Simulation summary

At the vdW-DF2 level, the Ni2PdCo3 (11-20) surface [P-6m2] (5.1 Å thick film) shows a magnetization M of 1.2 μB/atom. According to BEEF-vdW, a neutral iridium vacancy in AlCuIrZr [F-43m] (supercell size: 32 atoms, reference: pure elements) (remark: doubtful: it includes the strain energy of another functional's geometry) has an energy of formation of 2.2 eV. At the PBEsol level, Au4Ag3In2 [C2/m] shows a formation energy per atom of -0.1 eV per atom. At the PET-OMat-S+D3(BJ) (machine-learned potential) level, Cd4AsSe2I [I-42m] shows a G_Hill of 11.08 GPa, a Young's modulus E in the Hill approximation of 30.43 GPa, a single-crystal elastic constant C11 of 47.32 GPa, a single-crystal elastic constant C12 of 35.79 GPa, a single-crystal elastic constant C13 of 35.21 GPa and a single-crystal elastic constant C33 of 52.25 GPa. At the SCAN level, a neutral rhodium vacancy in Rh2MgSi [Fm-3m] (supercell of 32 atoms) shows a density of states within about 0.4 eV of the Fermi energy of 0.281 states/eV per atom. At the r2SCAN level, the Al3PdCo2 (110) surface [P4/mmm] (5.9 Å thick film) shows a vacuum work function of 4.9 eV. At the LDA level, the (101) surface of RuAl8 [I4/mmm] (14.2 Å film) shows a vacuum work function of 4.4 eV. At the TM level, bismuth incorporated on the germanium sublattice in NiIrGe2Si2 [R-3m] (site fraction 1/8) (remark: doubtful: it includes the strain energy of another functional's geometry) shows an energy of substitution of 1.7 eV. At the HSE06 level, a neutral Au vacancy (next to 3 Ca, 1 Ga and 5 Mg) in Ca2Mg3Au2Ga [Cm] (48-atom cell) shows a density of states within about 0.4 eV of the Fermi energy of 0.411 states/eV per atom. At the PET-OMat-S (machine-learned potential) level, MgAu2Pd3 [Cmmm] shows an atomic volume of 16 Å3/atom. At the r2SCAN level, MgZn5S5Te [P3m1] shows an a-axis lattice constant of 3.928 Å and a cell parameter along the c axis of 19.33 Å. At the r2SCAN level, a neutral strontium vacancy (site 2 of 2) in CuSr [Pnma] (in the strontium-rich limit, using a cell of 32 atoms) shows an energy of formation of 1.8 eV. At the AM05 level, Na substituting for Cd in CdAl2SnO6 [R3] (1 in 7) (remark: doubtful) shows a M_tot per cell of 0.335 μB and a maximum site-projected spin moment of 0.013 μB. According to r2SCAN, the Ag2RbCl3 (100) surface [Immm] (8.5 Å thick film) has a surface formation energy of 0.3 J m-2. At the LDA+SOC level, SrCaAg [I4mm] shows a calculated Eg of 0.0 eV. At the PBEsol level, Cd3AlPd12 [Im-3m] shows a density of states within about 0.4 eV of the Fermi energy of 0.862 states/eV per atom and an enthalpy of mixing ΔH_mix from the Pm-3m end members Pd3Cd and Pd3Al of 6.956 meV per atom.